Calculated properties

We ran PBE0-D3(BJ)//ωB97X-D3(BJ) on the reaction AlF2(NH2)(g) + e⁻ → AlF(NH2)⁻(g) + F(g) (remark: not checked against measurements) and found that its thermochemical reaction threshold ΔE(0 K) is 5.15 eV.

We ran rev-vdW-DF2 on Al(N(CH3)2)3(ads) on Al3Ti(110) (Al termination) and found that its nearest-neighbor distance from adsorbate Al to surface Al is 2.88 Å, its nearest surface Ti distance from adsorbate Al is 2.93 Å, its nearest surface Al distance from adsorbate N is 2.01 Å, its r_max(Al–N), adsorbate-internal bonds is 2.05 Å and its r_max(C–N), adsorbate-internal bonds is 1.48 Å.

We ran r²SCAN on substitutional F on the O site in amorphous In-Zn-O (In:Zn = 2:1) (at an O site originally bonded to In at 2.07 Å, In at 2.15 Å, In at 2.23 Å, In at 2.52 Å, Fermi level at the conduction band minimum, against ½F2 and ½O2) (remark: a learned potential made the glass; not checked against measurements; one site in one model; the ion has left its site, so it's more like an interstitial near a neutral vacancy; in a larger cell the conduction band may take its electrons) and found that its formation energy of the defect in the -1 charge state is 0.78 eV.

When the gas-phase reaction Mg(OEt)2 → MgH(OEt) + MeCHO is calculated with transition-state theory on ωB97M(2)//PBE0-D3(BJ) (remark: not checked against measurements; the saddle lies below the separated products), the decadic logarithm of k∞ in s⁻¹ at a temperature of 200 °C is -1.4, the decadic logarithm of k∞ in s⁻¹ at a temperature of 300 °C is 1.2 and the decadic logarithm of k∞ in s⁻¹ at a temperature of 400 °C is 3.1.

We ran RPBE at r2SCAN's lattice on Sc on Si's site next to interstitial H in 4H-SiC (P63mc) (4H polytype, charge -2, Cs symmetry, local vibrational mode: the 3rd highest of 3) and found that its harmonic frequency calculated in the 96-atom host supercell with one k-point is 1250 cm⁻¹.

When gas-phase IrBr4 fragmenting into IrBr3 and atomic bromine is calculated with r2SCAN-D4//ωB97X-D3(BJ) (remark: not checked against measurements; a ground state's spin is unsure), the bond strength (BDE, 0 K) is 2.09 eV.

When an In atom (bonded to 6 O at 2.14 to 2.33 Å) in low-density amorphous InGaZnO4 (5.53 g/cm³) (defect-free, quenched sample 8) is calculated with LAK on r2SCAN geometries (remark: such values missed their lab check, which had only other elements; a learned potential made the glass), the C_Q(¹¹⁵In) is 114 MHz.

When the gas-phase dissociation MoCl5(SMe)⁺ (rearranged) → MoCl4(SMe)⁺ (rearranged) + Cl is calculated with ωB97M-V//ωB97X-D3(BJ) (remark: not checked against measurements), the energy of dissociation at 0 K is 1.79 eV.

We ran optB88-vdW//rev-vdW-DF2 on CH3I adsorbed on Si-terminated MnP-type RhSi(011) (axes b < a < c) (remark: the same calculation in rev-vdW-DF2 missed its lab check on binding energies) and found that its adsorption free energy in the harmonic approximation at 200 °C and 10 Pa is 0.39 eV, its adsorption free energy in the harmonic approximation at 300 °C and 10 Pa is 0.61 eV and its adsorption free energy in the harmonic approximation at 400 °C and 10 Pa is 0.82 eV.

When the reaction O-H* + Mo(NMe2)4 → O-Mo(NMe2)3* + HNMe2 (Mo(NMe2)4 = tetrakis(dimethylamido)molybdenum) at a full inhibitor layer of aniline (bound by aniline + OH* → C6H6N* + H2O; 4.5 per nm²), less one molecule per cell, on amorphous Al2O3 with 7.2 OH/nm² (1.11 nm² cell, gas at 10 Pa) is calculated with transition-state theory on rev-vdW-DF2//r2SCAN+rVV10 (remark: not checked against measurements; from a constrained structure, not a true saddle; one patch of a glass that a learned potential made; the final products' energy is unknown; the slab has a lower form; with estimated vibrations), the log10(net TOF / s⁻¹) at 150 °C, without competing reactions is -60.4, the log10(net TOF / s⁻¹) at 250 °C, without competing reactions is -49.9 and the log10(net TOF / s⁻¹) at 350 °C, without competing reactions is -42.7.

We ran LDA on Pca2₁ HfO2 with Al on 3.12% and V on 3.12% of the cation sites (stress-free, one quasi-random Hf30AlVO64 cell) (remark: not checked against measurements) and found that its calculated band-gap energy (counting any defect levels) is 1.55 eV.

We ran HSE06 ΔSCF on r2SCAN geometries on F on O's site next to interstitial H in monoclinic HfO2 (P21/c) (charge 0, on the O site with 3 Hf at 2.04 to 2.14 Å, atom: O with 4 Hf at 2.07 to 2.27 Å, 3.9 Å from the defect) (remark: such values missed their lab check) and found that its O 1s XPS chemical shift vs. the equivalent site in the defect-free crystal is 0.28 eV and its O 1s core-level binding energy shift relative to the average over O sites in the perfect crystal is 0.54 eV.

We ran LAK on r2SCAN geometries on an O atom (bonded to 4 In; 2.99 Å from the defect) at interstitial H (charge -1; as H on metal; nearest metals In at 1.9 Å, In at 2.0 Å, In at 2.8 Å, In at 2.8 Å and In at 3.3 Å) in amorphous In2O3 (remark: such values missed their lab check; a learned potential made the glass; usually not the lowest form at this charge) and found that its electric quadrupole coupling constant C_Q of the O-17 nucleus is 1.23 MHz.

We ran PBEsol ΔSCF on r2SCAN+rVV10 geometries on a C atom (bonded to H and 2 C; the 2nd highest in binding energy of 3 such; one of 2 alike) of gaseous phenol (isolated molecule) and found that its C 1s BE (vs. E_vac, one-point calibration to experiment) is 290.21 eV and its C 1s binding energy shift relative to C bonded to 4 H in gas-phase CH4 is -0.63 eV.

We ran HSE06 ΔSCF on r2SCAN+rVV10 geometries on an N atom (in C16H41N4Nb; bonded to H, 2 C and Nb; donating an H bond to O; N-C 1.48 to 1.50 Å, N-Nb 2.29 Å) of reacted Nb(NtBu)(NEt2)3 (turned into C16H41N4Nb (with H2 from the slab, on O)) on α-cristobalite SiO2(101) surface with 4.9 single silanol groups per nm² (coverage 0.61 per nm²) (remark: its lab check passed, but had no case like this; other products may be lower) and found that its N 1s XPS peak position on a binding-energy scale zeroed at the adsorbate-free surface's vacuum level and calibrated with one measured line is 404.89 eV.

When the gas-phase dissociation BCl(NEtMe) → B(NEtMe) + Cl is calculated with PBE0-D3(BJ)//ωB97X-D3(BJ) (remark: not checked against measurements), the bond strength (BDE, 0 K) is 4.03 eV.

When the gas-phase oxidative addition Pt(CH2CHCH2)2 + HI → PtH(CH2CHCH2)2I is calculated with ωB97X-D3(BJ) (remark: a species has a lower, rearranged form), the Hirshfeld atomic charge q(Pt) in the product is 0.41 e.

When gas-phase SiOF2 fragmenting into SiF2 and atomic oxygen is calculated with B2GP-PLYP-D3(BJ)//ωB97X-D3(BJ) (remark: not checked against measurements), the bond strength (BDE, 0 K) is 5.23 eV.

When CF2 on pristine rutile-type TiO2(110) (coverage 0.87 per nm², intact) is calculated with r2SCAN+rVV10, the net QTAIM charge of the adsorbate is 0.11 e and the adsorption-induced vacuum level shift is 0.36 eV.

We ran optB88-vdW//rev-vdW-DF2 on AlCl2F* dissociation to AlClF* + Cl* on the (110) face of the γ phase of TiAl, Al-terminated (remark: this method puts whole depositions too far uphill) and found that its reaction energy with each species adsorbed separately is 0.26 eV.

We ran r2SCAN + Boltzmann transport with a constant relaxation time on β-AlLuB4 (r2SCAN structure, axes c < a < b) (remark: this method missed its lab check on Hall coefficients for a constant mean free path; so anisotropic that a polycrystal's value can lie far from the mean) and found that its low-field ordinary Hall constant at 295 K for a field applied along the a direction (positive if hole-like) is -0.982 ×10⁻¹⁰ m³/C, its ordinary RH (B ∥ b, B → 0, 295 K) is 2.72 ×10⁻¹⁰ m³/C, its ordinary part of the weak-field Hall coefficient at 295 K for H//c (RH < 0 if electron-like) is -5.95 ×10⁻¹⁰ m³/C and its ordinary RH at 295 K (low-field limit, directional average, negative if electron-like) is -1.40 ×10⁻¹⁰ m³/C.

We ran transition-state theory on r2SCAN+rVV10 on the reaction Ru(tmm)(CO)3 → Ru(tmm)(CO)2* + CO* (Ru(tmm)(CO)3 = tricarbonyl(trimethylenemethane)ruthenium) at a full inhibitor layer of ethanol (bound by EtOH → C2H5O* + ½ H2; 5.4 per nm²), less one molecule per cell, on bare Co(0001) slab (1.47 nm² cell, gas at 10 Pa) (remark: not checked against measurements; from a constrained structure, not a true saddle; the reference layer relaxed to a lower form; the top may be a constrained point on the way into the layer; with estimated vibrations) and found that its log₁₀ of the Arrhenius prefactor for the surface reaction starting from the adsorbed state, in s⁻¹, at 250 °C is 11.7 and its lg(k/s⁻¹) for the reaction starting from the adsorbed state, 250 °C is 2.2.

We ran PBEsol on substitutional Ge on the Pt site (Ge(Pt)) in PtSi (#62) (remark: the crystal distorts easily, so it may depend on the cell) and found that its Ω_rel (supercell size: 192 sites) is 5.9 Å3, its separation between the defect atom and its nearest Si neighbour is 2.43 Å, its off-center displacement of the Ge defect atom is 0.13 Å and its net atomic charge of the Ge defect atom from Bader analysis is 0.06 e.

When a single O-for-Cu substitution 1.0 Å under the terminating Al plane of θ-CuAl2(001) (O relaxes off the site) is calculated with rev-vdW-DF2 (remark: this method missed its lab check on pure metals; reference state: metastable, as the impurity lies lower away from the site), the segregation energy relative to the equivalent site 3.5 Å below the surface (negative if this site is favored) is -1.24 eV.